Computed values

Crystal & System & Functional & Remark & Result \\
\hline
amorphous SiO2 with 4.1 OH per nm² & reaction O-H* + O-AlMe(OiPr)* → (O)2Al(OiPr)* + CH4 (later ligand exchange; following O-H* + AlMe2(OiPr) → O-AlMe(OiPr)* + CH4; the grafted Al is bonded to one O and one OH of the surface), 1.45 nm² cell & ωB97M-V//r²SCAN+rVV10 & r2SCAN+rVV10 missed its lab check on barriers; a higher saddle may lie on the way; one patch of a glass that a learned potential made & activation barrier 0.98 eV \\
Si(100)-(2×1) slab fully Cl-capped at the dimers, one Cl per dimer atom & etch step Cl2(g) → Cl (held as an anion, near the surface but with no covalent bond to it) + Cl (on a further Si and a further Si), with the surface's Si-Si parted (the first reaction of Cl2 near the Ge-Si back bond of (*Si)2(*SiCl)GeCl; Ge in place of the reacting Si atom), surface area of 1.18 nm² per cell & rev-vdW-DF2//r²SCAN+rVV10 & r2SCAN+rVV10 missed its lab check on barriers; another bond may react more easily & activation barrier (from the adsorbed state) 0.72 eV; transition-state energy (relative to the separated reactants) 0.53 eV; reverse barrier 0.31 eV; overall barrier (largest rise from any state to a later one) 0.72 eV \\